Computed values

compound; symmetry; method; formation energy [eV/atom]
MgZn2SeTe2; P3m1; r2SCAN; -0.78
ZrHf3C4; Pmmm; HSE06; -1.05
Na2LiWO3F3; R3; PBEsol; -2.54
ordered SnSSe0.5Te0.5; P3m1; rVV10; -0.30